DFT results

According to RPBE on r²SCAN+rVV10 geometries, one Sn atom on a free-standing graphene monolayer with a divacancy and 4 substitutional O at its rim (remark: the same calculation in r2SCAN+rVV10 missed its lab check) has an adsorption energy at the most stable site, relative to the isolated atom (positive = bound) of 0.51 eV, an E_TS − E_free atom for penetration through the sheet of 1.49 eV, a most favorable site energy, adatom on the perfect sheet as reference of -0.54 eV and a transition-state energy for passing through the sheet, relative to an adatom on the pristine sheet of 1.46 eV. According to r²SCAN+rVV10, a free-standing (1̄11) slab of monoclinic (P21/c) Hf₀.₅Zr₀.₅O₂ with 5 cation layers (Hf/Zr alternating plane by plane, coverage of 4 added O (as peroxide) per 44 Å² on each face) (remark: not checked against measurements) has a deviation of the cation interplanar spacing d_1,2 from its bulk value (planes indexed from the higher-vacuum-level surface) of 0.5 %, a deviation of the cation interplanar spacing d_2,3 from its bulk value (planes indexed from the higher-vacuum-level surface) of -0.2 %, a deviation of the cation interplanar spacing d_3,4 from its bulk value (planes indexed from the higher-vacuum-level surface) of -0.2 % and a deviation of the cation interplanar spacing d_4,5 from its bulk value (planes indexed from the higher-vacuum-level surface) of 0.7 %. At the scalar-relativistic r²SCAN level, an isolated system of one neutral vanadium atom and one neutral manganese atom (CM-frame energies, classical scattering off the repulsive wall of the lowest electronic state found) (remark: not checked against measurements) shows a diffusion cross-section Q⁽¹⁾ at E = 100 eV of 2.74 Å², a diffusion cross-section Q⁽¹⁾ at E = 300 eV of 1.75 Å², a diffusion cross-section Q⁽¹⁾ at E = 1000 eV of 0.987 Å² and a diffusion cross-section Q⁽¹⁾ at E = 3000 eV of 0.499 Å². According to r²SCAN-D4//ωB97X-D3(BJ), the gas-phase dissociative ionization e⁻ + AsOCl → AsO⁺ + Cl + 2 e⁻ (remark: not checked against measurements) has an E_th (thermochemical, 0 K) of 12.05 eV. At the PBE0-D3(BJ)/SMD//B3LYP-D4 level, the breaking of the Si-N bond by HF₂⁻(aq) in SiN_x modeled as the cluster Si(NHSiH₃)(NH₂)₂-NH₂ (3 additional explicit water molecules, 1 M etchant, associative mechanism) (remark: this method missed its lab check; the change with temperature is unreliable; ωB97M-V's Si-N barriers are far below those from measured etch rates) shows a log10 of the pseudo-first-order Eyring rate constant per bond in s⁻¹ at 80 °C and 1 mol/L etchant of 6.2. At the DFT (PBEsol) level, monoclinic Hf₀.₂₅Zr₀.₇₅O₂, space group P21/c, doped with yttrium (12.5% of cation sites) and containing 3.12% compensating oxygen vacancies (no applied stress, one SQS realization with cell contents Zr₂₁Hf₇Y₄O₆₂) (remark: not checked against measurements) shows a mean optical dielectric constant of 5.03. According to HSE06 (relaxed in HSE06), interstitial O₂ in a-InGaZnO with In:Ga:Zn = 4:2:3 (at a site beside a void where it rests at charge -1 as a superoxide ion, with O bonded to Zn at 2.10 Å, Zn at 2.17 Å, and O bonded to Zn at 2.05 Å, Zn at 2.48 Å, Fermi level at the conduction band minimum, against O2 gas) (remark: a learned potential made the glass; not checked against measurements, and a related check on crystals missed; without dispersion; one site in one model) has a formation energy in charge state -2 of 0.40 eV. According to HSE06 on r²SCAN geometries, a Zn atom (bonded to 4 O at 1.88 to 2.08 Å) in amorphous In-Zn oxide (In:Zn = 2:1) (defect-free, quenched sample 2) (remark: such values missed their lab check; a learned potential made the glass) has a C_Q(⁶⁷Zn) of 32.5 MHz. According to scalar-relativistic CCSD(T), an isolated pair of neutral B and Br atoms (lowest electronic state found, relative to the separate atoms) (remark: not checked against measurements) has an interatomic potential at 1.5 Å of -1.941 eV and an interatomic potential at 1.6 Å of -3.314 eV. According to DFT (r2SCAN), wurtzite GaN with Sc on 33.3% of the cation sites, with the dopants filling whole columns along c (stress-free, Ga32Sc16N48 cell, lowest unconstrained path found for polarization reversal in 48 formula units) (remark: not checked against measurements) has a transition-state energy for polarization switching, relative to the initial polar state of 86.9 meV per formula unit. According to r²SCAN+rVV10//rev-vdW-DF2, SiH₃SiH₂* dissociation to SiH₃* + SiH₂* on TaSi₂(101̄2)-Si (remark: not checked against measurements) has a ΔE of reaction with adsorbates at infinite separation of -0.31 eV. According to B2GP-PLYP-D3(BJ)//ωB97X-D3(BJ), the gas-phase dissociative electron attachment e⁻ + LaCp2 → LaCp + Cp⁻ (remark: not checked against measurements; a ground state's spin is unsure) has an E_th (thermochemical, 0 K) of 2.59 eV. At the r²SCAN+rVV10 level, a 4-atom Rh cluster on the bare TiC(100) surface (minimum-energy configuration found, non-reacted with the surface) (remark: this method missed its lab check; rests on an intact structure that is metastable against reacting with the surface) shows an energy gain per atom on clustering of isolated adatoms (positive if clustering is favourable) of 0.58 eV, a dissociation energy for loss of one atom as an isolated adatom of 0.88 eV, a formation energy per atom with respect to bulk metal of 1.05 eV, a cluster binding energy per atom with respect to atoms in vacuum (> 0 if bound) of 4.74 eV and a fragmentation energy into adsorbed clusters of 2 and 2 atoms of 0.79 eV. At the HSE06 on r²SCAN geometries level, amorphous SiO₂ with one OH group to six Si, containing one interstitial Mg atom (charge q = +2, average of all cells) (remark: not checked against measurements; the glass is a bond-switching model; a lower path may be missing) shows an energy barrier to migrate 10 Å from the most stable site of 1.81 eV. According to PBEsol + Boltzmann transport, Li2AgAl (space group F-43m) (remark: the same calculation in r2SCAN missed its lab check) has a resistivity due to electron-phonon scattering at 295 K of 6.37 micro-ohm cm, a resistivity due to electron-phonon scattering at 373 K of 8.36 micro-ohm cm and a resistivity due to electron-phonon scattering at 673 K of 15.7 micro-ohm cm. At the LDA on r²SCAN+rVV10 geometries level, a free-standing (010) film of 12 cation layers cut from monoclinic (P21/c) ZrO2 (bare) (remark: not checked against measurements) shows a surface energy γ (mean of both faces) of 1.6 J/m^2, an energy difference E − E_m (m: bulk monoclinic P21/c phase) of 222.6 meV per cation and an unsigned vacuum potential jump ΔV_vac between opposite faces of 0.00 eV. According to HISS + transition-state theory with a kT/h prefactor, regular network In-O bond near the interface of a-InGaZn₄O₇ with an a-HfO₂ overlayer (0.7 Å into the amorphous InGaZn4O7 from interface 2, total charge 0, reaction: among the atoms of In-O + H2O, a step that breaks Zn-O, O-Hf, Hf-O, Hf-O and O-H and forms In-O, Zn-O, Hf-O and O-H) (remark: one path at one site in one model; a more direct path may be much lower; not checked against measurements) has a log10(k_f/s⁻¹) with zero-point energy correction at 125 °C of 5.7, a log10(k_f/s⁻¹) with zero-point energy correction at 400 °C of 8.9, a log10 k_r (s⁻¹, ZPE-corrected, T = 125 °C) of 7.8 and a log10 k_r (s⁻¹, ZPE-corrected, T = 400 °C) of 10.1. According to ωB97M-V//ωB97X-D3(BJ), the dissociative attachment process e + POI → O⁻ + PI in the gas phase (remark: not checked against measurements) has an E_th (thermochemical, 0 K) of 4.89 eV. At the DFT (r2SCAN) level, an In atom (with a share of the trapped electrons; neighbours O at 2.12, 2.21, 2.22, 2.23 and 2.23 Å; nearest metal Zn at 2.91 Å; 2.06 Å from the defect) at an O vacancy (charge 0; the missing O was bonded to 2 In and 1 Zn; nearest metals In at 1.4 Å, In at 2.1 Å, Zn at 2.2 Å, In at 3.2 Å and Zn at 3.3 Å) in amorphous In-Ga-Zn oxide (In:Ga:Zn = 5:1:3) (remark: such values missed their lab check, which had only other elements; a learned potential made the glass; the sign means little, as η is near 1) shows an indium-115 quadrupolar coupling C_Q of 88 MHz and a quadrupole asymmetry parameter η of 0.95. At the r²SCAN on HSE06 geometries level, interstitial Co in 4H-SiC (space group P63mc) (4H polytype, charge 0, spin 1/2, about Cs symmetry, nucleus: Si with 4 C at 1.81 to 1.89 Å, 3.79 Å from the atom with the most spin) (remark: this charge is never the stable one) shows a N↑ − N↓ in the atom's Voronoi cell of 0.009 electrons. At the transition-state theory on rev-vdW-DF2//r²SCAN+rVV10 (no better than guessing on published processes) level, the initial uptake of isopropoxodimethylaluminium with no inhibitor on clean (110) surface of tungsten in comparison with amorphous SiO₂ bearing 4.1 OH per square nanometer (P_prec = 10 Pa) (remark: this method missed its lab check on sticking probabilities; first steps on ideal surfaces, not a film's selectivity; one patch of a glass that a learned potential made; the reference surface relaxed to a lower form; the slab has a lower form; this approach missed its lab check on selectivity; uptake on SiO2 may be too high; uptake on W(110) may be too high) shows a decadic logarithm of the uptake rate ratio r(W(110))/r(SiO₂) at 150 °C of 0.0, a decadic logarithm of the uptake rate ratio r(W(110))/r(SiO₂) at 250 °C of 0.0 and a decadic logarithm of the uptake rate ratio r(W(110))/r(SiO₂) at 350 °C of 0.0. At the rev-vdW-DF2 level, cyclo[CH₂CH₂CHCHCH₂CHCHCH]* on Rh(111) shows a q_ads (Bader) of -0.14 e, a change in work function due to adsorption of one adsorbate per 1.01 nm² of -1.29 eV and a harmonic ν_max of the adsorbate of 2971 cm⁻¹. According to ωB97M-V without VV10//ωB97X-D3(BJ), gaseous B(O)Me (name: methyloxoboron) (remark: not checked against measurements) has a mean static electronic polarisability of 4.27 Å³. According to DFT (r2SCAN), interstitial O₂ in a-InGaZnO with In:Ga:Zn = 1:3:2 (site beside a cavity, triplet O₂ when q = 0, no metal–O bond at either end) (remark: a learned potential made the glass; not checked against measurements, and a related check on crystals missed; one site in one model) has a transition level (0/−2) below E_c of 0.13 eV, an acceptor level (0/−1) below E_c of 0.02 eV and a double acceptor level (−1/−2) below E_c of 0.24 eV.